Simulation summary

antiperovskite La3AlC, Sb-on-Al substitution (Sb(Al)), substitution level 1/8 by GGA-PBEsol => lattice parameter a 5.132 Å, average of the 12 shortest interatomic distances from the doping site 3.656 Å, lattice volume change on a per-atom basis 0.039 %
hcp Gd [P63/mmc] by r²SCAN => theoretical bandgap 0.00 eV [observed: band gap = 0 eV (α, a metal, no gap)]